Within rev-vdW-DF2, AlHCl₂ on the Al/Co-terminated (110) surface of CoAl (remark: this method missed its lab check on binding energies) is found to have a ΔG of adsorption at 200 °C and a pressure of 10 Pa, harmonic adsorbate model of -1.50 eV, a ΔG of adsorption at 300 °C and a pressure of 10 Pa, harmonic adsorbate model of -1.25 eV and a ΔG of adsorption at 400 °C and a pressure of 10 Pa, harmonic adsorbate model of -1.01 eV. Within RPBE, B at the Σ3 (110) twist grain boundary in bcc Mo (one solute atom per 0.84 nm²) (remark: only its sign in r2SCAN was checked against measurements) is found to have a ΔW_sep per solute atom (Rice-Wang), solute at the most stable site of either fracture surface, negative for embrittlement of -0.32 eV. An O atom (bonded to O and Si of the surface) of adsorbed atomic O on dried a-SiO₂ slab with a free OH coverage of 1.4 nm⁻² and strained Si exposed at the surface (areal coverage of 0.69 per square nanometer) was studied in PBEsol ΔSCF on r2SCAN+rVV10 geometries (remark: its lab check passed, but had no case like this; one small patch, and a learned potential made the glass; the surface is metastable, as it has a lower form; a bond of the surface opens; less sure, as electrons probably drifted into a level that the hole pulls down), where its O 1s binding energy (referenced to the vacuum level of the adsorbate-free surface, calibrated to one measured line) equals 539.44 eV and its O 1s binding energy shift relative to the substrate peak equals 1.26 eV. AlH3(N(CH3)3) adsorbed on Al/Ni-terminated NiAl(110) precovered with 2.4 acac per nm² (1.64 nm² cell, acac: acetylacetonate) was studied in rev-vdW-DF2, where its sum of net atomic Bader charges over the adsorbate equals 0.40 e, its adsorption-induced work function change equals -0.59 eV and its harmonic ν_max of the adsorbate equals 3086 1/cm. the gas-phase dissociative ionization e⁻ + Mo(NtBu)F → Mo(NtBu)⁺ + F + 2 e⁻ was studied in B2GP-PLYP-D3(BJ)//ωB97X-D3(BJ) (remark: not checked against measurements; spin-contaminated), where its reaction threshold energy from thermochemistry at 0 K equals 12.24 eV. An O atom (neighbours Zn at 2.02 Å (which has 4 O), Zn at 2.04 Å (5 O), In at 2.09 Å (5 O), In at 2.25 Å (6 O); 3.93 Å from the defect) at interstitial H (charge -1; as H on metal; nearest metals In at 1.8 Å, Ga at 2.3 Å, Ga at 2.7 Å, Zn at 2.8 Å and Zn at 3.0 Å) in amorphous In-Ga-Zn oxide (In:Ga:Zn = 4:2:3) was studied in HSE06 on r2SCAN geometries (remark: such values missed their lab check; a learned potential made the glass; usually not the lowest form at this charge), where its electric quadrupole coupling constant C_Q of the O-17 nucleus equals -3.47 MHz and its EFG tensor asymmetry equals 0.38. an additional H atom in a-Cu₅₀Zr₅₀ (mean of the per-cell values) was studied in r2SCAN on a learned potential's geometries (remark: a learned potential made the glass), where its mean hop length along the easiest endless path equals 1.5 Å. The reaction Si-H* + Ru(tmm)(CO)3 → Si-Ru(CO)3(tmm·H)* (Ru(tmm)(CO)3 = tricarbonyl(trimethylenemethane)ruthenium) on Si0.5Ge0.5(100)-(2×1), with one H on each dimer atom (1.22 nm² cell) was studied in optB88-vdW//r2SCAN+rVV10 (remark: r2SCAN+rVV10 missed its lab check on barriers; from a constrained structure, not a true saddle; one random arrangement of the alloy), where its barrier height measured from the adsorbed state equals 1.65 eV and its E_TS − E(separated reactants) equals 1.10 eV.